First-principles data

Calculations on the aqueous equilibrium [In(C2H3O2)(H2O)5]²⁺ ⇌ [In(C2H3O2)(OH)(H2O)4]⁺ + H⁺ (ligand, in any protonation state: acetate) with ωB97M-V/SMD//B3LYP-D4 with 12 explicit outer waters (remark: this method missed its lab check; the method's mean absolute error on like measurements is 1.6 log units) yield a pK_a at 25 °C of 3.4 and a standard free energy of reaction (ΔG°_r, 25 °C) of 19.4 kJ/mol.

Calculations on the reaction NiH(tmeda)Cl* → Ni(tmeda)Cl* + H* on Al/Ni-terminated NiAl(110) (tmeda: tetramethylethylenediamine) with rev-vdW-DF2 (remark: this method puts whole depositions too far uphill) yield a reaction energy with each species adsorbed separately of 0.13 eV.

Calculations on an In atom (neighbours O at 2.03, 2.14, 2.18, 2.23, 2.26 and 2.55 Å; nearest metal Ga at 2.86 Å; 4.3 Å from the defect) at an O vacancy (charge +1; the missing O was bonded to 2 Ga and 1 Zn; nearest metals Ga at 1.5 Å, Ga at 1.8 Å, Zn at 2.0 Å, In at 3.2 Å and Zn at 3.2 Å) in amorphous indium gallium zinc oxide with an atomic ratio of In:Ga:Zn = 1:1:2 with r2SCAN (remark: a learned potential made the glass; the structure isn't a minimum in HSE06; this form is never the stable one in HSE06) yield a s-channel spin population in the atom's projector augmented-wave sphere of 0.002 electrons, a p component of the local spin magnetization in the PAW sphere of 0.000 electrons and a d contribution to the atomic spin moment inside the PAW sphere of 0.001 electrons.

With rev-vdW-DF2 on r2SCAN+rVV10 geometries, we obtain for Zn adatom on free-standing 1L 1H-WS2 with a V_W + 3V_S defect complex of adjacent sites, cut from the upper face (remark: the same calculation in r2SCAN+rVV10 missed its lab check) an E_bind at the most favourable binding site, free-atom reference, positive when bound of 1.17 eV, a transition-state energy for penetration relative to the free atom of -0.99 eV, an energy of the lowest-energy site referenced to the adatom on the pristine sheet of -1.02 eV and an energy relative to an adatom on the pristine sheet at the transition state for passing through of -0.85 eV.

With rev-vdW-DF2, we obtain for RhCl(CO)2* → RhCl(CO)* + CO* on Rh(211) (remark: this method puts whole depositions too far uphill) a reaction energy with each species adsorbed separately of -0.51 eV.

Calculations on the reaction C5H14NSi* + H2 → SiMe3(NMe2) + H* at a full inhibitor layer of (dimethylamino)trimethylsilane (bound by SiMe3(NMe2) → SiC5H14N* + ½ H2; 1.9 per nm²) on clean Ru(0001) (1.57 nm² cell, gas at 10 Pa) with transition-state theory on rev-vdW-DF2//r2SCAN+rVV10 (remark: r2SCAN+rVV10 missed its lab check on layers' densities and losses; a barrierless path may exist; includes a rearrangement of the surface; the adsorbed molecule has a nearly broken bond; the loss may only thin the layer) yield a base-10 logarithm of the per-site net rate in s⁻¹ at 150 °C, assuming no competing reactions of 1.6, a base-10 logarithm of the per-site net rate in s⁻¹ at 250 °C, assuming no competing reactions of 2.9, a base-10 logarithm of the per-site net rate in s⁻¹ at 350 °C, assuming no competing reactions of 2.9 and a base-10 logarithm of the per-site net rate in s⁻¹ at 450 °C, assuming no competing reactions of 3.0.

With harmonic transition-state theory on r2SCAN+rVV10//rev-vdW-DF2, we obtain for the dissociation of adsorbed COOH into adsorbed CO2 and H on Ni(111) (remark: the same calculation in rev-vdW-DF2 missed its lab check on barriers) a 200 °C forward rate constant, log10(k/s⁻¹) of 4.3, a 300 °C forward rate constant, log10(k/s⁻¹) of 5.9, a 400 °C forward rate constant, log10(k/s⁻¹) of 7.0 and a log10 kb (s⁻¹ per site, unit coverages) at 300 °C of 2.8.

Calculations on an O vacancy near the interface of HfO2 on Si(001) (1.0 Å into the amorphous HfO2 from interface 2, the lower (001) face of Si against HfO2, at a site bonded to 1 Hf + 1 Si) with HSE06 (remark: one site in one model) yield a total spin magnetisation in charge state 0 of 0.00 Bohr magnetons and a shortest Si-Hf distance across the vacancy in charge state 0 of 2.93 Å.